{"compound": "rhombohedral CdSiN₂", "space_group": "R3m", "system": "(0001) in-plane biaxial strain of +0.5%", "method": "LDA", "elastic strain energy [meV atom⁻¹]": 0.236, "average in-plane stress (tensile positive) [GPa]": 1.405}
{"compound": "SrFeO2", "space_group": "P4/mmm", "system": "+2.4% biaxial strain in the (001) plane", "method": "PET-OMat-S (machine-learned potential)", "elastic strain energy [meV atom⁻¹]": 15.19, "average in-plane stress (tensile positive) [GPa]": 6.968}
{"compound": "Co2SiO4", "space_group": "Fd-3m", "system": "+1.5% biaxial strain in the (001) plane", "method": "rigid-ion Morse (force field)", "elastic strain energy [meV atom⁻¹]": 3.715, "average in-plane stress (tensile positive) [GPa]": 3.963}
{"compound": "monoclinic BiSbTe₃", "space_group": "P2₁/m", "system": "(001) in-plane biaxial strain of -0.5%", "method": "MACE-MPA-0+D3(BJ) (machine-learned potential)", "elastic strain energy [meV atom⁻¹]": 0.273, "average in-plane stress (tensile positive) [GPa]": -0.270}